amorphous InGaZnO4 (cooled at 270 K/ps), O atom (bonded to 3 In and 1 Zn at 1.88 to 2.49 Å), defect-free, quenched sample 4 by HSE06 on r2SCAN geometries (remark: such values missed their lab check; a learned potential made the glass) -> ¹⁷O quadrupolar coupling constant C_Q -2.32 MHz